Ta at the (11-22)[1-100] symmetric tilt grain boundary in hcp Ru, substituting on the most open Ru site, one solute atom per 0.95 nm²
functional: DFT (r2SCAN)
remark: this method missed its lab check
segregation energy relative to a substitutional site in bulk Ru (negative = favorable segregation): -0.34 eV